Simulation summary

Compound & Space group & System & Method & Remark & Result \\
\hline
In$_{7}$Al$_{28}$As$_{12}$S$_{2}$Sb$_{21}$ & P1 & far pair & DFT-PBEsol & doubtful & pair interaction energy (negative = attractive) 0.063 eV \\
K$_{2}$NaGa$_{3}$Te$_{6}$ & C2/m & - & DFT (r2SCAN) & - & E$_{form}$ -0.58 eV/atom \\
Ir$_{3}$Cu$_{2}$(10$\bar{1}$1) surface & R$\bar{3}$m & 9.2 Å film & optB88-vdW & doubtful: it includes the strain energy of another functional's geometry & specific surface energy 2.66 J/m2 \\
CaSn$_{2}$S$_{5}$ & Pmmn & neutral vacant calcium site (Va$_{Ca}$), 32-atom cell & r2SCAN+rVV10 & - & total magnetization of the cell 2 Bohr magnetons; highest spin magnetic moment among all atomic sites 0.303 Bohr magnetons \\
Fe$_{5}$Al$_{6}$ & C2/m & chromium incorporated on the iron sublattice (Cr$_{Fe}$) (8-fold site), 1 in 15 & AM05 & doubtful: it includes the strain energy of another functional's geometry & energy of substitution 1.15 eV \\
Ga5AlN5As & Cm & neutral Ga vacancy (site 1 of 5), 36-atom cell & hybrid DFT (HSE06) & - & N(E) within ~0.4 eV of E$_{F}$ 0.155 states/eV per atom \\
HfTaTi2Se8 & C2/m & sheet, 1 layer & SOGGA & - & N(E) within ~0.2 eV of E$_{F}$ 0.429 states/eV per atom \\
BiSF & - & oxygen incorporated on the sulfur sublattice (O$_{S}$) in a sheet, 14.3% O & hybrid DFT (HSE06) & doubtful & ionisation energy 7.59 eV \\